First-principles data

With DFT (PBEsol), we obtain for tetragonal ZnMgCa2N (space group P4/mmm, No. 123) an E_form of -0.5 eV atom⁻¹.
With SevenNet-l3i5 (machine-learned potential), we obtain for cubic Ag12W (space group Im-3, No. 204) an E_form of 0.4 eV atom⁻¹.
With HSE06 hybrid DFT, we obtain for Mg2Hg3ZnS6 (space group P3m1) an E_form of -0.8 eV atom⁻¹.
Calculations on trigonal TiLaO3 (space group P3m1, No. 156) with SevenNet-0 (machine-learned potential) yield an E_form of -2.9 eV atom⁻¹.
With r2SCAN meta-GGA, we obtain for rhombohedral FeTl2BiO6 (space group R3, No. 146) (remark: not the ground state) an E_form of -1.0 eV atom⁻¹.
Calculations on monoclinic TiSiO4 (space group P2_1, No. 4) with HSE06 hybrid DFT yield an E_form of -3.1 eV atom⁻¹.
Calculations on orthorhombic Sn2Sr3O7 (space group Cmcm, No. 63) with DFT (PBEsol) yield an E_form of -2.4 eV atom⁻¹.
With DFT (PBEsol), we obtain for orthorhombic Sn3Pb4S7 (space group Imm2, No. 44) an E_form of -0.5 eV atom⁻¹.
Calculations on monoclinic Al4N3P (space group Cm, No. 8) with PET-OMat-S (machine-learned potential) yield an E_form of -1.0 eV atom⁻¹.
With PET-OMat-S (machine-learned potential), we obtain for NiAg4 (space group I4/mmm) an E_form of 0.1 eV atom⁻¹.
With DFT-LDA, we obtain for tetragonal AlFe7 (space group I4/mmm, No. 139) an E_form of -0.1 eV atom⁻¹.
Calculations on trigonal Al2MgSiO6 (space group P-3m1, No. 164) with DFT-LDA (remark: doubtful: it includes the strain energy of another functional's geometry) yield an E_form of -3.0 eV atom⁻¹.